Compound	Theory	Remark	Result
Fm-3m Al(111) on Pnma CaTiO3(001), fit 4	r²SCAN+rVV10 with HSE06 band edges	this method failed a lab check: a barrier's change between two metals on one substrate	electron barrier height 0.198 eV; hole barrier height 3.73 eV
Pd (111)–cubic perovskite-structured KMgF3 (110) interface	r²SCAN+rVV10 with HSE06 band edges	-	electron barrier height 4.12 eV
Rh (111)/1L InSe contact	r²SCAN+rVV10 with HSE06 band edges	this method failed a lab check: a barrier's change between two contacts, against spectra	electron barrier height 0.500 eV; hole barrier height 1.91 eV
Fm-3m Pd(100) on Ia-3 In2O3(100)	r²SCAN+rVV10 with HSE06 band edges	this method failed a lab check: a barrier's change between two metals on one substrate	electron barrier height 0.124 eV; hole barrier height 2.48 eV